Within r2SCAN+rVV10 with HSE06 band edges, a LiF(100)/BaSiO<sub>3</sub>(001) stack is found to have a barrier height for holes going from LiF to BaSiO<sub>3</sub> of -2.42 eV and a barrier height for electrons going from BaSiO<sub>3</sub> to LiF of 2.97 eV. a SrSe(100)/GaSb(100) stack was studied in r2SCAN+rVV10 with HSE06 band edges, where its barrier height for holes going from SrSe to GaSb equals -1.94 eV and its barrier height for electrons going from GaSb to SrSe equals 0.384 eV. a ScAl<sub>3</sub>N<sub>4</sub>(010) [wurtzite (11-20)]/cubic CdS(110) stack was studied in r2SCAN+rVV10 with HSE06 band edges, where its barrier height for holes going from ScAl<sub>3</sub>N<sub>4</sub> to CdS equals -0.417 eV and its barrier height for electrons going from CdS to ScAl<sub>3</sub>N<sub>4</sub> equals 2.51 eV. a GaAs(110)/tetragonal BaTiO<sub>3</sub>(100) stack, fit 4 was studied in r2SCAN+rVV10 with HSE06 band edges, where its barrier height for holes going from GaAs to BaTiO<sub>3</sub> equals 2.38 eV and its barrier height for electrons going from BaTiO<sub>3</sub> to GaAs equals 0.400 eV. Within r2SCAN+rVV10 with HSE06 band edges, a RbBr(100)/Ag<sub>2</sub>BaSnS<sub>4</sub>(001) stack is found to have a barrier height for holes going from RbBr to Ag<sub>2</sub>BaSnS<sub>4</sub> of -1.99 eV and a barrier height for electrons going from Ag<sub>2</sub>BaSnS<sub>4</sub> to RbBr of 2.05 eV. Within r2SCAN+rVV10 with HSE06 band edges, a SrF<sub>2</sub>(110)/BaZnO<sub>2</sub>(01-12) stack is found to have a barrier height for holes going from SrF<sub>2</sub> to BaZnO<sub>2</sub> of -3.40 eV and a barrier height for electrons going from BaZnO<sub>2</sub> to SrF<sub>2</sub> of 1.69 eV. Within r2SCAN+rVV10 with HSE06 band edges, a BeO(11-20)/KO(110) stack, fit 2 is found to have a barrier height for holes going from BeO to KO of -1.93 eV and a barrier height for electrons going from KO to BeO of 3.43 eV. a cubic ZnS(110)/AlGa<sub>3</sub>N<sub>4</sub>(010) [wurtzite (11-20)] stack, fit 2 was studied in r2SCAN+rVV10 with HSE06 band edges, where its barrier height for holes going from ZnS to AlGa<sub>3</sub>N<sub>4</sub> equals 0.773 eV and its barrier height for electrons going from AlGa<sub>3</sub>N<sub>4</sub> to ZnS equals 0.445 eV. Within r2SCAN+rVV10 with HSE06 band edges, a BeTe(110)/CdTe(110) stack is found to have a barrier height for holes going from BeTe to CdTe of 0.186 eV and a barrier height for electrons going from CdTe to BeTe of 1.28 eV. Within r2SCAN+rVV10 with HSE06 band edges, a KLaO<sub>2</sub>(10-14)/MoO<sub>3</sub>(100) stack is found to have a barrier height for holes going from KLaO<sub>2</sub> to MoO<sub>3</sub> of 2.24 eV and a barrier height for electrons going from MoO<sub>3</sub> to KLaO<sub>2</sub> of 4.16 eV. Pm-3m KMgF3(110) on R-3m Ba3V2O8(01-12) was studied in r2SCAN+rVV10 with HSE06 band edges, where its barrier height for holes going from KMgF<sub>3</sub> to Ba<sub>3</sub>V<sub>2</sub>O<sub>8</sub> equals -3.12 eV and its barrier height for electrons going from Ba<sub>3</sub>V<sub>2</sub>O<sub>8</sub> to KMgF<sub>3</sub> equals 1.33 eV. a RbMnF<sub>3</sub>(100)/orthorhombic BaTiO<sub>3</sub>(100) stack was studied in r2SCAN+rVV10 with HSE06 band edges, where its barrier height for holes going from RbMnF<sub>3</sub> to BaTiO<sub>3</sub> equals 0.0479 eV and its barrier height for electrons going from BaTiO<sub>3</sub> to RbMnF<sub>3</sub> equals 2.02 eV. Within r2SCAN+rVV10 with HSE06 band edges, an YScO<sub>3</sub>(100)/Y<sub>2</sub>MoO<sub>6</sub>(010) stack is found to have a barrier height for holes going from YScO<sub>3</sub> to Y<sub>2</sub>MoO<sub>6</sub> of 0.117 eV and a barrier height for electrons going from Y<sub>2</sub>MoO<sub>6</sub> to YScO<sub>3</sub> of 3.09 eV. Within r2SCAN+rVV10 with HSE06 band edges, an InN(11-20)/SiGe(110) stack is found to have a barrier height for holes going from InN to SiGe of -1.58 eV and a barrier height for electrons going from SiGe to InN of -1.90 eV. a cubic CdS(110)/GaSb(110) stack was studied in r2SCAN+rVV10 with HSE06 band edges, where its barrier height for holes going from CdS to GaSb equals -1.93 eV and its barrier height for electrons going from GaSb to CdS equals -0.434 eV. a HfS<sub>2</sub>(0001)/cubic ZrO<sub>2</sub>(111) stack, fit 2 was studied in r2SCAN+rVV10 with HSE06 band edges, where its barrier height for holes going from HfS<sub>2</sub> to ZrO<sub>2</sub> equals 1.11 eV and its barrier height for electrons going from ZrO<sub>2</sub> to HfS<sub>2</sub> equals -2.04 eV. Within r2SCAN+rVV10 with HSE06 band edges, a perovskite CaSnO<sub>3</sub>(100)/Ga<sub>2</sub>AsP(112) [zincblende (110)] stack is found to have a barrier height for holes going from CaSnO<sub>3</sub> to Ga<sub>2</sub>AsP of -3.74 eV and a barrier height for electrons going from Ga<sub>2</sub>AsP to CaSnO<sub>3</sub> of -1.29 eV. a cubic CdS(110)/CdTe(110) stack was studied in r2SCAN+rVV10 with HSE06 band edges, where its barrier height for holes going from CdS to CdTe equals -0.715 eV and its barrier height for electrons going from CdTe to CdS equals 0.103 eV. In experiments on the interface of CdTe with CdS, the valence band offset is 0.94 eV (in size) and the conduction band offset is 0.03 eV (CdTe's edge is the higher, approximate, actual solar-cell interface). Within r2SCAN+rVV10 with HSE06 band edges, Fm-3m CaF2(111) on R-3m RbHoO2(0001), fit 2 (remark: 4f levels left out) is found to have a barrier height for holes going from CaF<sub>2</sub> to RbHoO<sub>2</sub> of -7.01 eV and a barrier height for electrons going from RbHoO<sub>2</sub> to CaF<sub>2</sub> of -2.58 eV. Within r2SCAN+rVV10 with HSE06 band edges, Cmcm InPO4(011) on Cm AlGa3N4(010) [wurtzite (11-20)] is found to have a barrier height for holes going from InPO<sub>4</sub> to AlGa<sub>3</sub>N<sub>4</sub> of -1.27 eV and a barrier height for electrons going from AlGa<sub>3</sub>N<sub>4</sub> to InPO<sub>4</sub> of -0.471 eV. Within r2SCAN+rVV10 with HSE06 band edges, a KZnF<sub>3</sub>(100)/PdS<sub>2</sub>(001) stack is found to have a barrier height for holes going from KZnF<sub>3</sub> to PdS<sub>2</sub> of -2.23 eV and a barrier height for electrons going from PdS<sub>2</sub> to KZnF<sub>3</sub> of 3.24 eV. a MgF<sub>2</sub>(100)/hexagonal MoS<sub>2</sub>(0001) stack, fit 2 was studied in r2SCAN+rVV10 with HSE06 band edges, where its barrier height for holes going from MgF<sub>2</sub> to MoS<sub>2</sub> equals -5.44 eV and its barrier height for electrons going from MoS<sub>2</sub> to MgF<sub>2</sub> equals 2.75 eV. Within r2SCAN+rVV10 with HSE06 band edges, a Li<sub>2</sub>Se(111)/KBrO<sub>3</sub>(11-20) stack is found to have a barrier height for holes going from Li<sub>2</sub>Se to KBrO<sub>3</sub> of 2.30 eV and a barrier height for electrons going from KBrO<sub>3</sub> to Li<sub>2</sub>Se of 1.19 eV. Within r2SCAN+rVV10 with HSE06 band edges, a hexagonal MoS<sub>2</sub>(0001)/AlNbO<sub>4</sub>(001) stack is found to have a barrier height for holes going from MoS<sub>2</sub> to AlNbO<sub>4</sub> of 2.56 eV and a barrier height for electrons going from AlNbO<sub>4</sub> to MoS<sub>2</sub> of -1.11 eV. Within r2SCAN+rVV10 with HSE06 band edges, P4/nmm BiOCl(001) on I4/mmm PbF4(001) is found to have a barrier height for holes going from BiOCl to PbF<sub>4</sub> of 3.01 eV and a barrier height for electrons going from PbF<sub>4</sub> to BiOCl of 2.62 eV. Within r2SCAN+rVV10 with HSE06 band edges, Pm-3m SrTiO3(110) on P42/mnm SnO2(110) is found to have a barrier height for holes going from SrTiO<sub>3</sub> to SnO<sub>2</sub> of 0.927 eV and a barrier height for electrons going from SnO<sub>2</sub> to SrTiO<sub>3</sub> of 1.41 eV. Measurements on the interface of SnO2 with SrTiO3 find a valence band offset of 0.85 eV (SrTiO3's edge is the higher). Within r2SCAN+rVV10 with HSE06 band edges, YCrO3(001) [Pnma]/LaCrO3(100) [Pnma] is found to have a barrier height for holes going from YCrO<sub>3</sub> to LaCrO<sub>3</sub> of 0.409 eV and a barrier height for electrons going from LaCrO<sub>3</sub> to YCrO<sub>3</sub> of 0.435 eV. a MgCl<sub>2</sub>(0001)/AlGaAs<sub>2</sub>(100) [zincblende (110)] stack was studied in r2SCAN+rVV10 with HSE06 band edges, where its barrier height for holes going from MgCl<sub>2</sub> to AlGaAs<sub>2</sub> equals -3.60 eV and its barrier height for electrons going from AlGaAs<sub>2</sub> to MgCl<sub>2</sub> equals 1.65 eV. Within r2SCAN+rVV10 with HSE06 band edges, a La<sub>2</sub>Hf<sub>2</sub>O<sub>7</sub>(110)/MoO<sub>3</sub>(100) stack is found to have a barrier height for holes going from La<sub>2</sub>Hf<sub>2</sub>O<sub>7</sub> to MoO<sub>3</sub> of 1.90 eV and a barrier height for electrons going from MoO<sub>3</sub> to La<sub>2</sub>Hf<sub>2</sub>O<sub>7</sub> of 4.60 eV. Fm-3m KCl(100) on Fm-3m PbS(100), fit 2 was studied in r2SCAN+rVV10 with HSE06 band edges, where its barrier height for holes going from KCl to PbS equals -2.78 eV and its barrier height for electrons going from PbS to KCl equals 3.37 eV. Within r2SCAN+rVV10 with HSE06 band edges, Fm-3m SrS(100) on Pm-3m CsBr(100) is found to have a barrier height for holes going from SrS to CsBr of 2.54 eV and a barrier height for electrons going from CsBr to SrS of 0.391 eV. Within r2SCAN+rVV10 with HSE06 band edges, a BaCl<sub>2</sub>(001)/FeSi<sub>2</sub>(010) stack is found to have a barrier height for holes going from BaCl<sub>2</sub> to FeSi<sub>2</sub> of -3.42 eV and a barrier height for electrons going from FeSi<sub>2</sub> to BaCl<sub>2</sub> of 1.21 eV.